DFT results

Q: What does r2SCAN+rVV10 give for Cs₃Gd₂Cl₉ in No. 164?
A: The distance to the next valence band of its spin is 0.00 eV.

Task: estimate the r2SCAN result for Zr₅Pb₃Sb in No. 193.
Answer: shear modulus 62.6 GPa, Young's modulus 157 GPa, Poisson ratio 0.25, density 9.57 g/cm³, hydrostatic bulk modulus 105 GPa and universal anisotropy index 0.04

Task: estimate the r2SCAN+rVV10 result for Pt₂IrTe₆ in No. 12.
Answer: interband ε2 (3 eV) 13 and interband ε2 (5 eV) 9.4

Q: What does r2SCAN give for Sc2CoZnC in P4/mmm?
A: The net magnetic moment is 0.00 μB per atom.

Q: What does r2SCAN+rVV10 give for Cs₂Ag₂CdCl₆ in No. 166?
A: The field gradient Vzz (Cd) is -1.40 ×10²¹ V/m², the field gradient's asymmetry (Cd) is 0.00, the field gradient Vzz (Cl) is 11.0 ×10²¹ V/m², the field gradient's asymmetry (Cl) is 0.32, the quadrupole coupling size (Cl) is 21.7 MHz and the highest NQR line (Cl) is 11.0 MHz.

Task: estimate the r2SCAN+U result for Cs₄MnF₆ in No. 167.
Answer: net magnetic moment 0.45 μB per atom

Task: estimate the r2SCAN result for CsGd(SeO₄)₂ in No. 147.
Answer: formation energy -1.67 eV per atom

Task: estimate the r2SCAN+rVV10 result for RbLiZnTe₂ in No. 119.
Answer: formation energy -1.01 eV per atom

Task: estimate the r2SCAN result for Li₂BiPaO₆ in No. 148.
Answer: energy above hull 25 meV/atom, cohesive energy 5.24 eV/atom, density 7.30 g/cm³ and formation energy with spin-orbit coupling -2.319 eV/atom

Task: estimate the r2SCAN+rVV10 shifted to the HSE06 gap result for RbTl2PaCl8 in P2/m.
Answer: computed onset above band gap 0.30 eV, onset of direct absorption at 10 per μm 3.16 eV, direct absorption at 589 nm 0.00 per μm and efficiency of an ideal solar cell 0.5 μm thick by direct absorption 7.6 %

Task: estimate the r2SCAN result for SrScNi10 in Pmmm.
Answer: states at the Fermi level 0.78 per eV per atom

Q: What does r2SCAN+rVV10 give for Tl₂PuSnSe₄ in No. 10?
A: The volume is 29.0 Å³ per atom.

Q: What does r2SCAN give for CrCo2ZnC in P4/mmm?
A: The quadrupole coupling size (Co) is 59.5 MHz, the highest NQR line (Co) is 12.6 MHz, the field gradient Vzz (Zn) is 1.37 ×10²¹ V/m², the field gradient's asymmetry (Zn) is 0.00, the quadrupole coupling size (Zn) is 4.05 MHz and the highest NQR line (Zn) is 1.22 MHz.

Task: estimate the r2SCAN result for Ba₃Ga₄O₉ in No. 2.
Answer: elastic constant (C45) 0.2 GPa, elastic constant (C46) -1.4 GPa and elastic constant (C56) 7.3 GPa

Q: What does r2SCAN give for Zr₂Ta₃Mo in No. 166?
A: The electrons per atom (filled shells, Zr 4d) is 2.9, the band centre from the Fermi level (filled shells, Zr 4d) is -1.20 eV, the electrons per atom (filled shells, Ta 5d) is 4.0, the band centre from the Fermi level (filled shells, Ta 5d) is -1.60 eV, the electrons per atom (filled shells, Mo 4d) is 5.5 and the band centre from the Fermi level (filled shells, Mo 4d) is -1.76 eV.

Q: What does r2SCAN give for Sc₂Pd₂Ga₃Ge in No. 8?
A: The elastic constant (C44) is 83.0 GPa, the elastic constant (C55) is 72.5 GPa, the elastic constant (C66) is 43.5 GPa, the elastic constant (C15) is -0.2 GPa, the elastic constant (C25) is 3.6 GPa and the elastic constant (C35) is 2.1 GPa.